DFT results

Compound & Symmetry & System & Functional & Result \\
\hline
Sn3Ag8 & C2/m & - & r2SCAN & V/N 19.1 Å3/atom \\
Al5Ni4Ru (100) & C2/m & 11.8 Å film & HSE06 & DOS near EF (about ±0.2 eV) 0.281 states/eV per atom \\